DFT (r2SCAN) gives La2Rh4PtSb3 [#115] a formation energy of -0.86 eV per atom.
r2SCAN+U+rVV10 predicts that Cs2NaWCl6 [#225] has a formation energy of -1.86 eV per atom.
DFT (r2SCAN) gives Sc2MgSi2 [P4/mbm] a formation energy of -0.71 eV per atom.
DFT (r2SCAN) predicts that CoNi2Bi2S2 [#12] has a formation energy of -0.26 eV per atom.
r2SCAN+U gives Mn2UNpO8 [#65] a formation energy of -2.84 eV per atom.
DFT (r2SCAN) predicts that Mn3Pd6Zn [P-1] has a formation energy of -0.49 eV per atom.
r2SCAN+rVV10 gives NaH2SeI [#51] a formation energy of -0.56 eV per atom.
DFT (r2SCAN) gives Mg3Pt12Al [#123] a formation energy of -0.65 eV per atom.
DFT (r2SCAN) predicts that SrCaGaAl [#38] has a formation energy of -0.37 eV per atom.
DFT (r2SCAN) predicts that Li2HPO4 [Pmn21] has a formation energy of -2.24 eV per atom.
DFT (r2SCAN) gives Na3B7O12 [#2] a formation energy of -2.55 eV per atom.
DFT (r2SCAN) predicts that Sr2Eu(BO3)2 [C2/m] has a formation energy of -3.03 eV per atom.
r2SCAN+U gives Cs3CaNp2O9 [P3m1] a formation energy of -2.63 eV per atom.
DFT (r2SCAN) gives Sr3InAlSi2 [Imm2] a formation energy of -0.50 eV per atom.
DFT (r2SCAN) gives MgMn2Pt9 [P4/mmm] a formation energy of -0.55 eV per atom.
DFT (r2SCAN) gives ZnTaNbO6 [#18] a formation energy of -2.72 eV per atom.
DFT (r2SCAN) predicts that ZrIr6Ga5 [#65] has a formation energy of -0.56 eV per atom.
r2SCAN+rVV10 predicts that VF5 [Pnma] has a formation energy of -2.94 eV per atom. In experiments on VF5 (orthorhombic, Pnma), the formation enthalpy is -1481 kJ/mol, or -2.558 eV/atom.
DFT (r2SCAN) predicts that FeNi9Zn2 [P4/mmm] has a formation energy of -0.12 eV per atom.
DFT (r2SCAN) predicts that CaPdGaGe2 [#119] has a formation energy of -0.55 eV per atom.
DFT (r2SCAN) predicts that Ni6AlSb [P4/mmm] has a formation energy of -0.27 eV per atom.
r2SCAN+rVV10 predicts that Na2Mn2USe6 [#12] has a formation energy of -1.17 eV per atom.
r2SCAN+rVV10 gives C19H14N2O3 [#2] a formation energy of -0.14 eV per atom.
r2SCAN+rVV10 predicts that Cs2H2Cl3F [#42] has a formation energy of -1.76 eV per atom.